First-principles data

Formula & Symmetry & System & Method & Remark & Result \\
\hline
α-cristobalite SiO2(101) with 4.9 single silanols per nm² & - & C atom (in a molecule with no bond to the surface; bonded to O and Co; one of 6 alike) of intact adsorbed dicobalt hexacarbonyl tert-butylacetylene, coverage 0.61 per nm² & r2SCAN ΔSCF on r2SCAN+rVV10 geometries & not checked against measurements & initial-state part of the C 1s shift (relative to C bonded to O and Co in gaseous CCTBA, a mean over 6 such atoms) 0.14 eV \\
CH2CH2I adsorbed on the (111) face of iridium already covered with 1.9 cyclopentadienyl ligands per square nanometer & - & cell cross-section 1.61 nm^2 & rev-vdW-DF2 & the layer has a lower arrangement that the search missed & adsorbate net charge from Bader charge analysis 0.00 e; work function shift upon adsorption -0.21 eV; wavenumber of the stiffest harmonic adsorbate mode 3005 cm-1 \\
bare cubic zinc-blende ZnS(110) & - & etch step (*F)(*S)(*SH)ZnF → the surface without it + ZnF2(g) (ZnF2 leaving; once the site has reacted with 2 HF), 1.22 nm^2 surface supercell & RPBE//r2SCAN+rVV10 & not checked against measurements & ΔE_r for forming the separated products 0.48 eV \\
Si on Hf's site near the interface of amorphous HfO2 on amorphous In3GaZn2O8 & - & 2.5 Å into the amorphous HfO2 from interface 1, at a site bonded to 8 O & HISS & one site in one model; a metastable level in HSE06; the glass itself may hold the carrier; involves a charge at which the stack's own anions bond to each other; not converged with the cell's size; the same calculation in HSE06 missed its lab check & E(+3/+2) − E_V, with E_V of amorphous In3GaZn2O8 0.50 eV \\
gas-phase dissociation YH(NMe2)2 → Y(NMe2)2 + H & - & - & r2SCAN-D4//ωB97X-D3(BJ) & not checked against measurements & 0 K bond dissociation energy 2.95 eV \\
HfZrO4 & Pc & Sc on Hf's site next to Ta on Hf's site, polar orthorhombic phase, Hf and Zr in alternate (001) planes, charge -1, spin 1/2, about C1 symmetry, nucleus: O with 1 Ta at 2.13 Å, 2 Zr at 2.15 to 2.24 Å and 1 Hf at 2.25 Å, 2.13 Å from the atom with the most spin & PBEsol on HSE06 geometries & - & ¹⁷O A_iso 1.46 MHz; anisotropic part b of the ¹⁷O hyperfine interaction (A∥ = a_iso + 2b) -3.15 MHz; quadrupolar coupling constant χ of oxygen-17 0.92 MHz; atomic spin population (Voronoi partitioning) 0.038 electrons \\
cubic Mo & Im-3m & Ru-O pair (Ru on Mo's site and interstitial O), supercell size: 108 sites & RPBE on rescaled r2SCAN geometries & not checked against measurements; the interaction reaches far, so further shells and periodic images may matter & binding energy of the lowest-energy configuration found (positive = attractive) 0.228 eV \\
SiH2(NEt2)2 adsorbed on bare In0.5Ga0.5As(110) & - & coverage 0.51 × 10¹⁴ cm⁻², molecular state & rev-vdW-DF2//r2SCAN+rVV10 & the same calculation in r2SCAN+rVV10 missed its lab check; the alloy is an ordered stand-in & ΔE_ads (negative means binding) -0.89 eV \\
4H-SiC & P63mc & complex formed by a substitutional P impurity at the Si site and a substitutional Sc impurity at the Si site, 4H polytype, charge 0, on the Si site with 4 C at 1.88 to 1.89 Å, atom: Sc with 4 C at 2.10 to 2.14 Å, part of the defect & PBEsol ΔSCF on r2SCAN geometries & such values missed their lab check, which had only other elements & Sc 2p XPS chemical shift vs. Sc on the Si site (q = -1) 0.47 eV \\
silicon dangling bond with two Si neighbors and one O neighbor, near the interface between Si(001) and HfSiO4 & - & 0.7 Å into the Si from interface 1, the upper (001) face of Si against HfSiO4, total charge 0, reaction: Si-H + HCl → Si-Cl + H2 & r²SCAN & one path at one site in one model; the products have a lower arrangement; only H's modes are counted; not checked against measurements & ZPE(TS) − ZPE(initial state), H isotope -0.040 eV; ΔE_ZPE‡ (forward, D) -0.028 eV; ZPE(transition state) − ZPE(final state) for hydrogen -0.035 eV; zero-point shift of the backward barrier, ²H -0.025 eV; zero-point energy correction to the reaction energy, with hydrogen -0.004 eV; ZPE correction to the reaction energy (D) -0.003 eV \\
diamond cubic Si & Fd-3m & interstitial Cr, charge +1, 5 unpaired electrons & HSE06 (partly with r2SCAN force constants) + T-matrix & not checked against measurements; leaves out scattering by the defect's spin or reorientation & lowest resonant phonon-scattering frequency, sharp or broad, from the scattering phase shifts 6.8 THz \\
amorphous InGaZnO_x (In/Ga/Zn molar ratio 4/2/3) & - & O atom (bonded to 2 In and 2 Ga; to 2 In and 1 Ga without the defect; 2.90 Å from the defect) at an O vacancy holding one H (charge -1; as H on metal; the missing O was bonded to 1 In, 1 Ga and 2 Zn; nearest metals Ga at 1.7 Å, Zn at 1.9 Å, Zn at 1.9 Å, In at 2.6 Å and Ga at 3.2 Å) & r²SCAN & such values missed their lab check; a learned potential made the glass; metals trap two of the electrons, and in HSE06 such forms are almost never as stable as charge +1 & ¹⁷O quadrupole coupling C_Q (eQV_zz/h) 2.70 MHz; asymmetry η_Q of the quadrupole coupling tensor 0.70 \\
Ir atom inserted into amorphous Ga2O3 & - & ground-state site in each structural model, averaged over models & DD-PBE0 on r2SCAN geometries & not checked against measurements; a learned potential made the glass & trap level E_t − E_v (+1/+3) 3.09 eV \\
intermediate in the aqueous cleavage of the Ga-O bond of Ga(OH)2(H2O)-OZn(OH)(H2O)2 (a cluster model of an oxide of In, Ga, Zn or Sn, such as IGZO or ITO) by HF & - & 3 further explicit waters, etchant at 1 mol/L, a path on which the metal first binds the new group; at this point: with the bond whole and a new group other than water on the metal & ωB97M-V/SMD//B3LYP-D4 & - & Wiberg index of the scissile Ga–O bond to the leaving group 0.52; central Ga atomic charge (IAO) 1.29 e; WBI(Ga–F, new bond) 0.37 \\
H loss from adsorbed HCOOH to give HCOO* and H* on Rh(211) after preadsorption of 1.7 C5H5 per nm² & - & cell cross-section 1.78 nm^2 & harmonic transition-state theory on RPBE//rev-vdW-DF2 & the search may have missed a lower arrangement of the layer; any barrier to entering the layer is left out & log10 of the probability of reaction per impinging gas molecule at 300 °C, provided the layer does not block it -3.9 \\
amorphous Ga-Zn oxide (Ga:Zn = 1:5) & - & Zn atom (bonded to 4 O; 3.56 Å from the defect) at an O vacancy holding two H (charge 0; as two H on metals; the missing O was bonded to 1 Ga and 3 Zn; nearest metals Ga at 1.6 Å, Zn at 2.1 Å, Zn at 2.2 Å, Zn at 3.0 Å and Zn at 3.5 Å) & LAK on r2SCAN geometries & such values missed their lab check; a learned potential made the glass; includes a lasting rearrangement of the glass & ⁶⁷Zn C_Q 17.5 MHz \\
gaseous ZnH(SMe) & - & name: hydrido(methanethiolato)zinc & binary-encounter-Bethe (BEB) theory on Hartree-Fock orbitals with an ωB97M-V threshold & this method missed its lab check & peak total electron-impact ionisation cross-section 9.97 Å² \\
hydroxylated α-Al2O3(0001), with 15.3 bridging OH per nm² & - & reaction O-H* + (O)2HfCl2* → (O)3HfCl* + HCl (later ligand exchange; following O-H* + HfCl4 → O-HfCl3* + HCl and then O-H* + O-HfCl3* → (O)2HfCl2* + HCl; the grafted Hf is bonded to two O and one OH of the surface), 1.37 nm² cell & rev-vdW-DF2//r2SCAN+rVV10 & r2SCAN+rVV10 missed its lab check on barriers; a lower path may exist; may be largely strain; the path ends above the lowest product, and the step's own rise may be far lower; the saddle may be that of another motion & overall kinetic barrier for reaction and desorption (largest cumulative climb between any state and a later one) 2.21 eV \\
w-ZnO with 4.17% Si and 4.17% compensating vacancies on the cation sublattice & - & σ = 0, Zn44Si2O48 SQS (one configuration), homogeneous P reversal, wurtzite → h-BN-like → inverted wurtzite & r2SCAN+rVV10 & - & mean anion–cation relative displacement 1.247 angstrom; mean effective charge of an anion over its switching displacement -1.99 e \\
a 3-atom Zn cluster on monolayer h-BN & - & lowest form found, unreacted with the surface & r2SCAN+rVV10 & this method missed its lab check & cluster binding energy per atom vs. separated adatoms on the surface (positive = bound) 0.17 eV; single-atom removal energy, referenced to an isolated adatom on the surface 0.42 eV; energy per atom above the bulk-metal reference 1.37 eV; E_b = (E_slab + n E_atom − E_cluster/slab)/n 0.32 eV \\
hexagonal La2O3 & - & substitutional Y impurity at the La site, charge -1, spin 1/2, about Cs symmetry, nucleus: O with 1 Y at 2.28 Å and 3 La at 2.30 to 2.35 Å, 4.57 Å from the atom with the most spin & PBEsol on HSE06 geometries & the defect's images may have set the spin's place & ¹⁷O A_iso -0.22 MHz; anisotropic part b of the ¹⁷O hyperfine interaction (A∥ = a_iso + 2b) -2.67 MHz; quadrupolar coupling constant χ of oxygen-17 0.76 MHz; atomic spin population (Voronoi partitioning) 0.052 electrons \\
one-layer-thick 2D WSe2 & - & one impact of a neutral 5 eV O atom, at normal incidence, lateral offsets 0.51 Å from Se at the top and 1.48 Å from W 1.7 Å down from the top, surface at 0 K, at F_max on the projectile & PBEsol on r2SCAN geometries & not checked against measurements; one trajectory, not a mean & relative potential energy (reference: substrate at rest, projectile far from the surface) 3.04 eV \\
bare β-Si3N4(0001) & - & surface Si atom (bonded to 3 N, and to C of the adsorbate; 0.2 Å below the adsorbate-free surface's top heavy atom; one of 3 alike) beside reacted AlEt3 (split into Al (on N) and 3 × C2H5 (on Si)), coverage 0.67 per nm² & HSE06 ΔSCF on r2SCAN+rVV10 geometries & its lab check passed, but had no case like this; the surface is metastable, as it has a lower form; other products may be lower & binding energy E_b of the silicon 2p3/2 level with respect to the vacuum level of the surface without adsorbates (calibrated to one measured line) 107.00 eV; XPS chemical shift of Si 2p3/2 from the substrate component 0.18 eV \\
the gas-phase dissociation NiH(iPr-amd) → Ni(iPr-amd) + H & - & iPr-amd: N,N'-diisopropylacetamidinato & r2SCAN-D4//ωB97X-D3(BJ) & not checked against measurements & 0 K bond dissociation energy 2.82 eV \\
bare β-Ga2O3 (010) surface & - & Cl atom (bonded to 2 Ga of the surface) of the adsorbed product of the step TiCl4 → TiCl3* + Cl*, adsorbate coverage of 0.73 per nm² & r2SCAN ΔSCF on r2SCAN+rVV10 geometries & its lab check passed, but had no case like this; the surface is metastable, as it has a lower form; the product may have lower forms & binding energy E_b of the chlorine 2p3/2 level with respect to the vacuum level of the surface without adsorbates (calibrated to one measured line) 205.37 eV \\
the reaction SiI2OCH(CH2N(CH3)2)(CH3)* → dmap* + SiI2* on Ni/Si-terminated NiSi(010) (axes b < a < c) & - & dmap: 1-dimethylamino-2-propoxide & harmonic transition-state theory on RPBE//rev-vdW-DF2 & the surface itself rearranges; may include a sideways shift of the top layer, which this method favours & log10 of the forward rate constant in s⁻¹ at 200 °C 8.3; log10 of the forward rate constant in s⁻¹ at 300 °C 9.1; log10 of the forward rate constant in s⁻¹ at 400 °C 9.6 \\
(0001)-oriented wurtzite-phase ZnO, surface-hydroxylated to 5.6 bridging OH groups/nm² & - & surface Zn atom (bonded to 3 O, and to N of the adsorbate; 1.2 Å below the adsorbate-free surface's top heavy atom) beside the adsorbed product of the step O-H* + SnMe(NMe2)3 → O-SnMe(NMe2)2* + HNMe2, adsorbate coverage of 0.92 per nm² & r2SCAN ΔSCF on r2SCAN+rVV10 geometries & its lab check passed, but had no case like this; the slab has an unscreened polarization field; the product may have lower forms & Zn 2p3/2 final-state shift vs. the substrate line 0.01 eV \\
glassy Y2O3 & - & reaction Y-O + HBr → Y-Br + H-O of one molecule with one Y-O bond, min. found across such bonds & r2SCAN on r2SCAN+rVV10 geometries & the same calculation in r2SCAN+rVV10 missed its lab check on reaction energies; a learned potential made the glass; the search is unsure in glasses with a metal; the attacked bond doesn't fully break; includes a lasting rearrangement of the glass & reaction energy relative to the gas-phase molecule and the pristine glass (negative = exothermic) -1.25 eV \\
bare W(110) & - & surface W atom (bonded to H and 10 W, and to Si of the adsorbate; level with the adsorbate-free surface's top heavy atom; one of 4 alike) beside intact adsorbed Si2H6, coverage 0.88 per nm² & r2SCAN+rVV10 & partly dissociated, with a bond stretched by over 18%; at best metastable, as a reacted form is lower & interatomic distance between bonded W and H atoms 1.84 angstrom; shortest W-W bond distance 2.71 angstrom; longest W–W bond 3.22 angstrom; distance from surface W to the bonded Si atom of the adsorbate 2.58 angstrom \\
Al3Ir & P63/mmc & free-standing 1.07 nm thick (11-20) film, 5 atomic layers, 300 K, current along [1-100] & RPBE on rescaled r2SCAN geometries & not checked against measurements & ballistic conductance per unit width at E − E_F = -0.2 eV 6.78 G₀/nm; ballistic conductance per unit width at E − E_F = -0.1 eV 6.71 G₀/nm; ballistic conductance per unit width at E − E_F = +0.1 eV 5.49 G₀/nm; ballistic conductance per unit width at E − E_F = +0.2 eV 5.30 G₀/nm \\
amorphous InGaZnO_x (In/Ga/Zn molar ratio 3/1/2) & - & O atom (of a hydroxyl; neighbours Ga at 1.89 Å (which has 5 O), In at 2.27 Å (5 O); H at 0.973 Å; 0.97 Å from the defect) at interstitial H (charge -1; as a hydroxyl; nearest metals Ga at 2.4 Å, Ga at 2.5 Å, In at 2.6 Å, In at 2.7 Å and Zn at 3.2 Å) & r²SCAN & not checked against measurements; a learned potential made the glass; it may ionize in a larger cell; metals trap two of the electrons, and in HSE06 such forms are almost never as stable as charge +1; without the cell's charged background, about 0.2 eV higher per unit of positive charge; with the core hole its sign may differ & ΔE_B(O 1s, initial state) with respect to the pristine-film O average 0.64 eV; defect-induced initial-state shift in the O 1s binding energy of the same atom 0.48 eV \\
fluorinated m-HfO2(001) with 7.6 bridging F/nm² & - & C atom (bonded to 2 H and 2 C; one of 2 alike) of intact adsorbed Ru(EtCp)2, adsorbate coverage of 0.95 per nm² & HSE06 ΔSCF on r2SCAN+rVV10 geometries & its lab check passed, but had no case like this; one of several forms of this termination; the surface is metastable, as it has a lower form & binding energy E_b of the carbon 1s level with respect to the vacuum level of the surface without adsorbates (calibrated to one measured line) 290.36 eV \\